First-principles data

| compound | symmetry | system | theory | remark | result |
|---|---|---|---|---|---|
| tetragonal Zr2MnIr2NiAl2 | P-4m2, no. 115 | - | GGA-PBEsol | - | density of states within about 0.2 eV of the Fermi energy 0.522 states/eV per atom |
| rhombohedral intermetallic YNiAl4Ga2 | R-3m, no. 166 | - | GGA-PBEsol | - | density of states within about 0.2 eV of the Fermi energy 0.417 states/eV per atom; modulus of rigidity (Hill average) 41.66 GPa; Hill Young's modulus EH 107.5 GPa; second-order elastic constant C11 149.8 GPa; second-order elastic constant C12 57.72 GPa; second-order elastic constant C13 56.78 GPa |
| orthorhombic intermetallic MoAg2Co | Cmcm, no. 63 | - | LDA | - | density of states within about 0.2 eV of the Fermi energy 1.130 states/eV per atom |
| rhombohedral intermetallic Sc4AgNi2Zn | R-3m, no. 166 | - | BLYP | - | density of states within about 0.2 eV of the Fermi energy 0.777 states/eV per atom |
| MoReSe4 (molybdenum rhenium selenide) | - | atomically thin sheet | WC | - | density of states within about 0.2 eV of the Fermi energy 0.429 states/eV per atom |
| orthorhombic intermetallic MnFe5PtCo | Amm2, no. 38 | - | WC | - | density of states within about 0.2 eV of the Fermi energy 0.852 states/eV per atom; degree of spin polarisation around EF 11.87 %; max. atomic spin moment ms 2.703 μ_B |
| tetragonal intermetallic IrPtAg2Al4 | P4mm, no. 99 | -1.5% uniaxial strain along [100] | GGA-PBEsol | - | density of states within about 0.2 eV of the Fermi energy 0.289 states/eV per atom; ΔE vs. the undeformed cell 1.513 meV/atom; uniaxial stress σ (positive in tension) -2.248 GPa |
| tetragonal SrAl2SnO6 (strontium aluminum tin oxide) | P4/mmm, no. 123 | - | GGA-PBEsol | - | density of states within about 0.2 eV of the Fermi energy 0.261 states/eV per atom |
| trigonal intermetallic Au3NiIn2 | P3m1, no. 156 | - | r²SCAN | - | density of states within about 0.2 eV of the Fermi energy 0.392 states/eV per atom |
| Ta7Ni | Im-3m | +1.5% biaxial strain in the (110) plane | GGA-PBEsol | - | density of states within about 0.2 eV of the Fermi energy 1.005 states/eV per atom; ΔE vs. the undeformed cell 5.995 meV/atom; direction-averaged in-plane stress σip (positive for tension) 3.675 GPa |
| monoclinic FeV2TeS5 | Cm, no. 8 | on the lattice of FeNb2TeS5 | r²SCAN | doubtful | density of states within about 0.2 eV of the Fermi energy 0.302 states/eV per atom; degree of spin polarisation around EF -72.64 %; max. atomic spin moment ms 2.745 μ_B |
| Hf3NbCN3 | Amm2 | -1.5% biaxial strain in the (001) plane | vdW-DF-cx | - | density of states within about 0.2 eV of the Fermi energy 0.286 states/eV per atom |